DFT results

Na$_{4}$O$_{12}$Zr$_{5}$ [#164]; r²SCAN; hole mass (in the ab plane) 1.6 m_e; hole mass (along c) 36 m_e
As$_{2}$Ca$_{6}$NO [#123]; r²SCAN; electrons per atom (filled shells, N 2p) 4.9; band centre from the Fermi level (filled shells, N 2p) -3.62 eV
BLa$_{2}$Pd$_{8}$ [#38]; r²SCAN; unscreened plasma energy of free electrons 3.27 eV; least unscreened plasma energy over polarisations 2.65 eV; lowest plasmon 8.96 eV; plasmonic quality −ε1/ε2 at 633 nm 0.06; sunlight absorbed by an opaque piece 43 %; daylight through a 10 nm film 21 %
CrCu$_{2}$S$_{4}$ [#121]; r2SCAN+rVV10; electron density of states mass 1.9 m_e; effective density of conduction states at 300 K 6.8e+19 per cm³; distance to the next conduction band 0.03 eV; hole mass 0.92 m_e; hole density of states mass 3.0 m_e; effective density of valence states at 300 K 1.3e+20 per cm³
Co$_{2}$FePt$_{3}$ [#65]; r²SCAN; states at the Fermi level 0.55 per eV per atom
(NH$_{4}$)$_{2}$CuCl$_{4}$·2H$_{2}$O [#136]; r2SCAN+rVV10; volume 10 Å³ per atom
K2NbCl4F2 [C2/m]; r2SCAN+rVV10; volume 23 Å³ per atom
Cr$_{2}$LuSi$_{2}$ [#139]; r²SCAN (remark: metallic, and in good metals electrons carry most of the heat); bulk over shear modulus 1.54; longitudinal sound speed 5.33 km/s; transverse sound speed 3.15 km/s; mean sound speed 3.49 km/s; Debye temperature 410 K; minimum lattice thermal conductivity 1.0 W/(m K)
AuF$_{4}$Pb [#2]; r2SCAN+rVV10; electrons per atom (filled shells, F 2p) 5.6; band centre from the valence band top (filled shells, F 2p) -3.13 eV
SrCaAuAl [Amm2]; r²SCAN; bulk modulus 34 GPa
Ca$_{2}$La$_{3}$O$_{14}$Sb$_{3}$ [#166]; r2SCAN + spin-orbit coupling; r2SCAN gap with the coupling 3.31 eV
La3Rh4Si4 [I-43m]; r²SCAN; mean Bader basin volume (La) 21.9 Å³; mean Bader basin volume (Rh) 20.6 Å³; mean Bader basin volume (Si) 16.9 Å³
AuCaSb [#160]; r2SCAN+rVV10; colour CIELAB (L*) 73; colour CIELAB (a*) -2; colour CIELAB (b*) 1; colour CIELAB (C*) 2
Cu$_{2}$PdZn$_{6}$ [#189]; r²SCAN; shear modulus 30.6 GPa; Young's modulus 84.9 GPa; Poisson ratio 0.38; density 8.57 g/cm³; hydrostatic bulk modulus 122 GPa; universal anisotropy index 2.4
Ir$_{2}$Ni [#71], 193Ir Mössbauer parameters; r²SCAN; isomer shift against Ir metal (Ir) 0.53 mm/s
AmMoO$_{8}$P$_{2}$ [#12]; HSE06; sizes of the largest moments within atomic spheres (Am) 5.52 μB; sizes of the largest moments within atomic spheres (Mo) 1.72 μB